Task: estimate the DFT (PBEsol) result for Li2 Mg1 Pb1 S4 (I-4).
Answer: directionally averaged hole effective mass (harmonic mean) 0.681 m0